Calculated properties

RPBE gives substitutional Mn on the Ti site in cubic titanium carbide (remark: not checked against measurements) a relaxation volume of -3.0 Å³, a local moment on the solute of 2.3 μB, a change in the total moment from the defect of 2.5 μB, a slope of the formation energy with tensile biaxial strain in the (001) plane of 67 meV/% and a slope of the formation energy with tensile strain under uniaxial stress along [100] of 27 meV/%. HSE06 predicts that a K interstitial defect in ferroelectric orthorhombic hafnium oxide (at the lowest point of the migration energy curve) (remark: a rival form or path lies close; not checked against measurements) has a relaxation volume (charge +1, Fermi level at the valence band top) of 19.0 Å³ and a relaxation volume (charge +1, Fermi level at the conduction band bottom) of 20.4 Å³. r²SCAN predicts that substitutional Mg on the Cu site in θ-copper dialuminide [No. 140] (remark: not checked against measurements) has a relaxation volume of 12.3 Å³, a slope of the formation energy with tensile biaxial strain in the (001) plane of -101 meV/% and a slope of the formation energy with tensile strain under uniaxial stress along [100] of -32 meV/%. DD-r2SCAN gives a F interstitial defect in 4H-silicon carbide (charge-state-specific ground-state geometry) (remark: not checked against measurements) a relaxation volume (charge +1, Fermi level at the valence band top) of 10.0 Å³, a relaxation volume (charge +1, Fermi level at the conduction band bottom) of 10.5 Å³, a slope of the formation energy with tensile biaxial strain in the (001) plane (charge +1, Fermi level at the valence band top) of -88 meV/%, a slope of the formation energy with tensile strain under uniaxial stress along [100] (charge +1, Fermi level at the valence band top, minimum over orientations) of -37 meV/% and a slope of the formation energy with tensile strain under uniaxial stress along [100] (charge +1, Fermi level at the valence band top, maximum over orientations) of -31 meV/%. r²SCAN gives a Fe interstitial defect in monoclinic gallium oxide (at the lowest point of the migration energy curve) (remark: a rival form or path lies close; not checked against measurements) a relaxation volume (charge +2, Fermi level at the valence band top) of 15.9 Å³ and a relaxation volume (charge +2, Fermi level at the conduction band bottom) of 30.4 Å³. GGA-PBEsol gives substitutional Ru on the Ti site in rock salt titanium nitride [No. 225] (remark: not checked against measurements) a relaxation volume of 0.6 Å³, a slope of the formation energy with tensile biaxial strain in the (001) plane of -17 meV/% and a slope of the formation energy with tensile strain under uniaxial stress along [100] of -7 meV/%. RPBE gives the Ge-vacancy pair (Ge_Ir–V_Ir) in fcc iridium [No. 225] (at the lowest point of the migration energy curve) (remark: the same calculation in PBEsol missed its lab check) a relaxation volume of -4.5 Å³. HSE06 gives Li on Zn's site next to Li on Zn's site in InGaZnO4 [P2/m] (with its cations ordered, in its lowest form at each charge) (remark: not checked against measurements) a relaxation volume (charge -1, Fermi level at the valence band top) of -4.0 Å³ and a relaxation volume (charge -1, Fermi level at the conduction band bottom) of -7.7 Å³. r²SCAN predicts that substitutional H (H_Mo) in the off-centre configuration in Mo3Al [No. 223] has a relaxation volume (216-site supercell) of -2.5 Å³, a distance from the defect atom to the nearest Mo atom of 1.89 Å, a displacement of the H defect atom from the center of its site of 1.42 Å and a Bader charge of the H defect atom of -0.45 e. r²SCAN predicts that Cr on Ru's site in B2 RuAl [Pm-3m] (remark: not checked against measurements) has a relaxation volume of 1.9 Å³, a local moment on the solute of 3.0 μB, a change in the total moment from the defect of 1.2 μB, a slope of the formation energy with tensile biaxial strain in the (001) plane of -28 meV/% and a slope of the formation energy with tensile strain under uniaxial stress along [100] of -10 meV/%. r²SCAN gives Os on Ru's site in Ru [P63/mmc] a relaxation volume (216-site supercell) of 0.6 Å³, a distance from the defect atom to the nearest Ru atom of 2.64 Å and a Bader charge of the Os defect atom of -0.12 e. GGA-PBEsol gives an Ag substitutional in face-centered cubic gold (remark: this method missed its lab check) a relaxation volume of -0.5 Å³, a slope of the formation energy with tensile biaxial strain in the (111) plane of 3 meV/% and a slope of the formation energy with tensile strain under uniaxial stress along [100] of 0 meV/%.